Computed values

crystal & space group & system & method & remark & formation energy at +1% strain under [100] uniaxial stress relative to the unstrained crystal, charge state +4, energetically most favourable orientation, Fermi level at the valence band maximum [meV] \\
\hline
rhombohedral AlLaO3 & R-3c, no. 167 & N_O-N_O pair, lowest-energy configuration for each charge state & HSE06 & rough, as the host's stress is far from linear; depends on the cell's size; it may have changed its form; not checked against measurements & 59 \\